Computed values

[r2SCAN+U] MgCoO(PO4) in P-1, #2: effective DOS Nv (T = 300 K) = 3.4e+19 cm^-3, spacing between the uppermost valence band and the next one of like spin = 0.67 eV, energy distance to the opposite-spin VBM = 0.20 eV
[r2SCAN+rVV10] Sn2BiSb2 in R-3m: Sn-site Vzz = -2.48 ×10²¹ V/m², tin electric field gradient (EFG) asymmetry parameter = 0.00, Bi-site Vzz = -2.87 ×10²¹ V/m², bismuth electric field gradient (EFG) asymmetry parameter = 0.00, size of the Bi NMR quadrupolar coupling CQ = 29.2 MHz, frequency of the uppermost Bi NQR line = 4.87 MHz
[r2SCAN meta-GGA] HfO(SO4) in Pnma, #62: ΔE(VB1–VB2) = 0.00 eV
[r2SCAN meta-GGA] MnGe2 in I4/mcm, #140: perceptual lightness L* = 79, a* = 1, CIELAB b* (+ yellow, − blue) = -3, C* = 3